Computed values

rev-vdW-DF2 run on bare Co(0001) substrate, ordered monolayer of the sulfonic acid C8H18O3S (R-SO3H → RSO3* + ½ H2, R = octyl), 4.76 molecules/nm², 1 per cell (remark: not checked against measurements; uncertain by about 0.2 μB) finished: ΔM_spin of the FM slab upon adsorption = 0.1 μB per molecule
HISS + one-dimensional multiphonon theory with HSE06 coupling run on InGaZnO4 (space group P2/m), Ag on Ga's site, with its cations ordered, net spin 0 μB at charge 0 and 1 μB at charge -1 (remark: such values missed their lab check badly, and real capture can be far faster) finished: σn(T = 300 K) for direct multiphonon capture of an electron at a defect of charge 0 = 4.7e-18 cm²
HSE06 on r2SCAN geometries run on a-In–Ga–Zn–O with cation ratio In:Ga:Zn = 1:1:2, O atom (bonded to 2 In and 2 Zn; 2.81 Å from the defect) at interstitial H (charge +1; as a hydroxyl; nearest metals In at 2.5 Å, In at 2.6 Å, Zn at 2.7 Å, In at 2.8 Å and Zn at 2.8 Å) (remark: such values missed their lab check; a learned potential made the glass) finished: ¹⁷O quadrupole coupling C_Q (eQV_zz/h) = -3.28 MHz
a collision-limit estimate on r2SCAN-D4//PBE0-D3(BJ) run on gas-phase reaction Y(thd)3 → Y(thd)2 + thd, thd: 2,2,6,6-tetramethyl-3,5-heptanedionato (remark: not checked against measurements; the functionals disagree widely; the program warned about an electronic state) finished: upper-bound log10 k(p→∞) at 200 °C, with k in s⁻¹ = -32.9, upper-bound log10 k(p→∞) at 300 °C, with k in s⁻¹ = -23.4, upper-bound log10 k(p→∞) at 400 °C, with k in s⁻¹ = -16.8
r2SCAN+rVV10 run on tetragonal (P42/nmc) HfO2 with Sc on 12.5% of the cation sites and F on 6.25% of the anion sites, stress-free, one quasi-random Hf28Sc4O60F4 cell (remark: the tetragonal cell is distorted, and is tetragonal only on average) finished: mean Born dynamical charge of Sc = 3.83 e, mean Born dynamical charge of Hf = 5.17 e, mean Born dynamical charge of O = -2.56 e, mean Born dynamical charge of F = -1.55 e
PBE0-D4//rev-vdW-DF2 run on sublimation Sn3(Me)6S3(s) → Sn3(Me)6S3(g), crystal of discrete molecules packed in P21/c, 8 f.u. in the primitive cell (remark: the same calculation in rev-vdW-DF2 missed its lab check on differences between like compounds) finished: electronic sublimation energy (no vibrational corrections) = 120.0 kJ mol⁻¹, sublimation enthalpy at 298 K, estimated as the static lattice energy magnitude minus 2RT = 115.1 kJ mol⁻¹, change in D4 dispersion energy on sublimation (static, gas minus crystal) = 123.6 kJ mol⁻¹
RPBE//r2SCAN+rVV10 run on Si(100)-(2×1):H with one H on each dimer atom, etch step H(g) → H (on its neighbour Si), with the surface's Si-Si parted (the first reaction of H• near the Si-Si dimer bond of (*O)(*Si)(*SiH)SiH; O inserted in one of its back bonds), 1.18 nm^2 surface supercell (remark: not checked against measurements) finished: energy of reaction, separated reactants to product = -0.84 eV
harmonic transition-state theory on optB88-vdW//rev-vdW-DF2 run on reaction RhCp(CO)2* → Rh(cyclo[CCHCHCHCH])(CO)2* + H* on Rh(211) (remark: the same calculation in rev-vdW-DF2 missed its lab check on barriers; the barrier may be too low, as DFT didn't follow the whole path; it probably has a faster way to split) finished: log10 of the site-normalized backward rate constant in s⁻¹ at unit coverages, 300 °C = 8.8, log10 of the reactive sticking probability at 300 °C = 0.0
DFT (r2SCAN) run on a-In–Ga–Zn–O with cation ratio In:Ga:Zn = 2:1:2, Zn atom (bonded to 4 O; 3.73 Å from the defect) at an O vacancy holding one H (charge -1; as H on metal; the missing O was bonded to 3 In and 1 Ga; nearest metals Ga at 1.6 Å, In at 2.2 Å, In at 2.4 Å, In at 2.5 Å and Ga at 3.4 Å) (remark: not checked against measurements; a learned potential made the glass; the structure isn't a minimum in HSE06; it may ionize in a larger cell; metals trap two of the electrons, and in HSE06 such forms are almost never as stable as charge +1; without the cell's charged background, about 0.2 eV higher per unit of positive charge; with the core hole its sign may differ) finished: initial-state contribution to the Zn 1s binding energy shift from the average over Zn atoms in the defect-free film = 0.00 eV, defect-induced initial-state shift in the Zn 1s binding energy of the same atom = 0.04 eV
rev-vdW-DF2 with spin-orbit coupling run on ML WS2 atop polar ML CuInP2S6, commensurate 2×2/1×1 heterobilayer, strain applied to the polar layer, whose dipole points at WS2 on its Cu side (remark: not checked against measurements) finished: valence band maximum relative to the vacuum above (at K in the supercell's folded zone) = -5.733 eV, proportion of the valence-band-edge state localised in layer 1 from the bottom = 0.00 %, proportion of the valence-band-edge state localised in layer 2 from the bottom = 100 %, CBM energy vs. upper vacuum level (supercell Γ point) = -4.842 eV, proportion of the conduction-band-edge state localised in layer 1 from the bottom = 93 %, proportion of the conduction-band-edge state localised in layer 2 from the bottom = 7 %
RPBE//rev-vdW-DF2 run on cubic trimolybdenum silicide (211) surface (space group Pm-3n, No. 223), outer planes as cut: Mo2/Mo2Si2/Mo2/Mo2 at depths of 0.0/0.5/1.0/2.0 Å (remark: not checked against measurements) finished: surface formation energy = 2.44 J/m^2
PBE0-D3(BJ) run on gas-phase reaction Nb(NtBu)(NMe2)3 → Nb(NtBu)H(NMe2)2 + MeN=CH2 (remark: not checked against measurements) finished: reaction enthalpy ΔHr at T = 298 K = 191.5 kJ mol⁻¹, reaction entropy at a temperature of 298 K and a pressure of 1 bar = 187 J/(mol K)